Formula, Case, Functional, Remark, Result
amorphous Ga-Zn-O with Ga:Zn = 5:1, "Ga atom (bonded to 4 O and 1 H; to 4 O without the defect; 1.81 Å from the defect) at interstitial H (charge -1; as H on metal; nearest metals Ga at 1.7 Å, Ga at 1.8 Å, Ga at 2.8 Å, Ga at 3.0 Å and Ga at 3.6 Å)", LAK on r2SCAN geometries, "such values missed their lab check; a learned potential made the glass; usually not the lowest form at this charge; includes a lasting rearrangement of the glass; the sign means little, as η is near 1", ⁷¹Ga QCC (C_Q) 14.8 MHz
amorphous In-Ga-O with In:Ga = 2:1, "Ga atom (bonded to 5 O; 2.99 Å from the defect) at interstitial H (charge +1; as a hydroxyl; nearest metals In at 2.6 Å, In at 2.6 Å, In at 2.8 Å, Ga at 2.8 Å and Ga at 3.0 Å)", LAK on r2SCAN geometries, such values missed their lab check; a learned potential made the glass, ⁷¹Ga QCC (C_Q) 19.7 MHz
amorphous In-Ga-Zn oxide (In:Ga:Zn = 1:2:1), "Ga atom (bonded to 4 O at 1.80 to 1.85 Å), defect-free, quenched sample 6", HSE06 on r2SCAN geometries, such values missed their lab check; a learned potential made the glass, ⁷¹Ga QCC (C_Q) -9.0 MHz
amorphous Ga-Zn-O with Ga:Zn = 1:1, "Ga atom (bonded to 4 O; 3.47 Å from the defect) at interstitial H (charge -1; as H on metal; nearest metals Ga at 1.5 Å, Zn at 2.1 Å, Ga at 2.7 Å, Zn at 2.9 Å and Ga at 3.1 Å)", LAK on r2SCAN geometries, such values missed their lab check; a learned potential made the glass; usually not the lowest form at this charge; includes a lasting rearrangement of the glass, ⁷¹Ga QCC (C_Q) 13.7 MHz
amorphous In-Ga-Zn oxide (In:Ga:Zn = 1:1:2), "Ga atom (bonded to 4 O; 2.93 Å from the defect) at an O vacancy holding one H (charge +1; as H on metal; the missing O was bonded to 2 Ga and 1 Zn; nearest metals Ga at 1.8 Å, Zn at 2.2 Å, Ga at 2.9 Å, Zn at 3.1 Å and Zn at 3.2 Å)", HSE06 on r2SCAN geometries, such values missed their lab check; a learned potential made the glass; includes a lasting rearrangement of the glass, ⁷¹Ga QCC (C_Q) 23.4 MHz
Ga2O3 with an amorphous structure, "Ga atom (bonded to 4 O; 3.50 Å from the defect) at interstitial H (charge -1; as H on metal; nearest metals Ga at 1.5 Å, Ga at 2.5 Å, Ga at 2.8 Å, Ga at 3.2 Å and Ga at 3.4 Å)", HSE06 on r2SCAN geometries, such values missed their lab check; a learned potential made the glass; usually not the lowest form at this charge, ⁷¹Ga QCC (C_Q) 12.9 MHz
non-crystalline In–Ga–Zn oxide with [In]:[Ga]:[Zn] = 1:3:6, "Ga atom (bonded to 5 O; 3.02 Å from the defect) at an O vacancy holding one H (charge -1; as H on metal; the missing O was bonded to 3 In and 1 Zn; nearest metals In at 2.1 Å, Zn at 2.3 Å, In at 2.4 Å, In at 2.4 Å and In at 3.1 Å)", DFT-r2SCAN, "such values missed their lab check; a learned potential made the glass; it may ionize in a larger cell; metals trap two of the electrons, and in HSE06 such forms are almost never as stable as charge +1", ⁷¹Ga QCC (C_Q) 18.0 MHz; ηQ 0.89
amorphous In-Ga-Zn oxide (In:Ga:Zn = 2:1:1), "Ga atom (bonded to 4 O; 3.81 Å from the defect) at interstitial H (charge -1; as a hydroxyl; nearest metals Ga at 2.2 Å, Zn at 2.3 Å, In at 2.4 Å, In at 3.0 Å and In at 3.0 Å)", HSE06 on r2SCAN geometries, "such values missed their lab check; a learned potential made the glass; it may ionize in a larger cell; metals trap two of the electrons, and in HSE06 such forms are almost never as stable as charge +1", ⁷¹Ga QCC (C_Q) -17.7 MHz
non-crystalline In–Ga–Zn oxide with [In]:[Ga]:[Zn] = 2:1:3, "Ga atom (bonded to 4 O at 1.87 to 1.94 Å), no defects, quench #4", HSE06 on r2SCAN geometries, such values missed their lab check; a learned potential made the glass, ⁷¹Ga QCC (C_Q) 18.4 MHz
non-crystalline In–Ga–Zn oxide with [In]:[Ga]:[Zn] = 2:3:1, "Ga atom (with a share of the trapped electrons; neighbours O at 1.93, 1.95 and 1.99 Å; nearest metal Zn at 2.51 Å; 1.77 Å from the defect) at an O vacancy with one H 3.9 Å away (charge -1; as H on metal; the missing O was bonded to 1 In, 2 Ga and 1 Zn; the metals nearest to the vacant site are Zn at 1.5 Å, Ga at 1.8 Å, Ga at 2.1 Å, Zn at 2.6 Å and In at 3.6 Å)", LAK on r2SCAN geometries, "such values missed their lab check; a learned potential made the glass; metals trap two of the electrons, and in HSE06 such forms are almost never as stable as charge +1", ⁷¹Ga QCC (C_Q) -28.2 MHz; ηQ 0.10
amorphous Ga-Zn oxide (Ga:Zn = 2:1), "Ga atom (bonded to 4 O; to 5 O without the defect; 2.18 Å from the defect) at an O vacancy holding one H (charge +1; as H on metal; the missing O was bonded to 2 Ga and 2 Zn; nearest metals Ga at 1.7 Å, Ga at 2.2 Å, Zn at 2.5 Å, Zn at 2.5 Å and Zn at 2.9 Å)", DFT-r2SCAN, such values missed their lab check; a learned potential made the glass, ⁷¹Ga QCC (C_Q) 31.0 MHz; ηQ 0.43
amorphous In-Ga oxide (In:Ga = 1:5), "Ga atom (neighbours O at 1.87, 1.90, 1.96 and 1.98 Å; H at 1.61 Å; nearest metal Ga at 2.75 Å; 1.61 Å from the defect) at an O vacancy with two H 3.9 and 4.1 Å away (charge 0; as two H on metals; the missing O was bonded to 3 Ga; the metals nearest to the vacant site are Ga at 2.1 Å, Ga at 2.1 Å, Ga at 2.8 Å, Ga at 2.9 Å and Ga at 2.9 Å)", DFT-r2SCAN, such values missed their lab check; a learned potential made the glass; includes a lasting rearrangement of the glass, ⁷¹Ga QCC (C_Q) -26.3 MHz; ηQ 0.51
amorphous In-Ga-Zn oxide (In:Ga:Zn = 1:4:1), "Ga atom (bonded to 5 O; to 4 O without the defect; 3.27 Å from the defect) at interstitial H (charge -1; as H on metal; nearest metals Ga at 1.6 Å, Ga at 1.6 Å, Ga at 2.5 Å, Ga at 3.1 Å and Ga at 3.3 Å)", DFT-r2SCAN, such values missed their lab check; a learned potential made the glass; usually not the lowest form at this charge; includes a lasting rearrangement of the glass, ⁷¹Ga QCC (C_Q) 14.5 MHz; ηQ 0.48
amorphous In-Ga oxide (In:Ga = 1:2), "Ga atom (bonded to 4 O; 3.72 Å from the defect) at an O vacancy (charge 0; the missing O was bonded to 2 In and 1 Ga; nearest metals Ga at 1.4 Å, In at 2.1 Å, In at 2.5 Å, Ga at 2.9 Å and Ga at 3.3 Å)", DFT-r2SCAN, such values missed their lab check; a learned potential made the glass, ⁷¹Ga QCC (C_Q) 9.8 MHz; ηQ 0.67
amorphous In-Ga oxide (In:Ga = 1:1), "Ga atom (bonded to 5 O; 3.48 Å from the defect) at an O vacancy with one H 3.0 Å away (charge +1; as H on metal; the missing O was bonded to 2 In and 2 Ga; the metals nearest to the vacant site are In at 2.2 Å, Ga at 2.4 Å, Ga at 2.4 Å, In at 2.8 Å and Ga at 3.4 Å)", HSE06 on r2SCAN geometries, such values missed their lab check; a learned potential made the glass, ⁷¹Ga QCC (C_Q) 29.0 MHz
non-crystalline In–Ga–Zn oxide with [In]:[Ga]:[Zn] = 4:2:3, "Ga atom (neighbours O at 1.84, 1.86 and 1.89 Å; H at 1.52 Å; nearest metal In at 3.05 Å; 1.52 Å from the defect) at an O vacancy with one H 2.2 Å away (charge -1; as H on metal; the missing O was bonded to 2 In and 2 Ga; the metals nearest to the vacant site are In at 1.5 Å, Zn at 1.7 Å, In at 2.3 Å, Ga at 2.8 Å and Ga at 3.7 Å)", HSE06 on r2SCAN geometries, "such values missed their lab check; a learned potential made the glass; metals trap two of the electrons, and in HSE06 such forms are almost never as stable as charge +1", ⁷¹Ga QCC (C_Q) -26.3 MHz; ηQ 0.38
non-crystalline In–Ga–Zn oxide with [In]:[Ga]:[Zn] = 3:1:1, "Ga atom (bonded to 5 O; 3.46 Å from the defect) at interstitial H (charge -1; as H on metal; nearest metals Zn at 1.6 Å, In at 2.0 Å, In at 2.7 Å, Ga at 3.1 Å and In at 3.4 Å)", DFT-r2SCAN, such values missed their lab check; a learned potential made the glass; usually not the lowest form at this charge, ⁷¹Ga QCC (C_Q) -10.6 MHz; ηQ 0.78
amorphous In-Ga-O with In:Ga = 3:1, "Ga atom (bonded to 4 O at 1.83 to 1.89 Å), no defects, quench #8", HSE06 on r2SCAN geometries, such values missed their lab check; a learned potential made the glass, ⁷¹Ga QCC (C_Q) 25.8 MHz
amorphous Ga-Zn oxide (Ga:Zn = 1:2), "Ga atom (bonded to 4 O; 2.45 Å from the defect) at an O vacancy holding two H (charge +2; as one H on metal and a hydroxyl; the missing O was bonded to 4 Zn; nearest metals Zn at 1.8 Å, Zn at 1.9 Å, Zn at 2.1 Å, Zn at 2.4 Å and Zn at 3.4 Å)", HSE06 on r2SCAN geometries, such values missed their lab check; a learned potential made the glass, ⁷¹Ga QCC (C_Q) 24.5 MHz
amorphous In-Ga-Zn oxide (In:Ga:Zn = 3:2:1), "Ga atom (bonded to 5 O at 1.84 to 2.27 Å), defect-free, quenched sample 4", DFT-r2SCAN, such values missed their lab check; a learned potential made the glass, ⁷¹Ga QCC (C_Q) 16.3 MHz; ηQ 0.29
amorphous InGaZnO4 of low density (4.75 g/cm³), "Ga atom (bonded to 4 O; 3.07 Å from the defect) at an O vacancy (charge 0; the missing O was bonded to 2 In and 1 Ga; nearest metals Ga at 1.4 Å, In at 2.0 Å, In at 2.0 Å, Ga at 3.1 Å and Zn at 3.1 Å)", LAK on r2SCAN geometries, "such values missed their lab check; a learned potential made the glass; the sign means little, as η is near 1", ⁷¹Ga QCC (C_Q) 16.5 MHz
non-crystalline In–Ga–Zn oxide with [In]:[Ga]:[Zn] = 1:3:2, "Ga atom (bonded to 4 O; 2.80 Å from the defect) at interstitial H (charge -1; as H on metal; nearest metals Zn at 1.8 Å, In at 2.0 Å, Zn at 2.6 Å, Ga at 2.8 Å and Ga at 2.9 Å)", HSE06 on r2SCAN geometries, such values missed their lab check; a learned potential made the glass; usually not the lowest form at this charge, ⁷¹Ga QCC (C_Q) 6.1 MHz